Simulation summary

Cu2Tl2GeTe4 (space group Fmm2, orthorhombic) by r²SCAN+rVV10 → mean Tl Bader volume 28.0 Å^3, mean Cu Bader volume 15.0 Å^3, mean Ge Bader volume 19.4 Å^3, mean Te Bader volume 34.9 Å^3
InSc2Y (space group I-4m2, tetragonal) by r²SCAN → imaginary part of the interband dielectric function at 3 eV 9.7, imaginary part of the interband dielectric function at 5 eV 8.0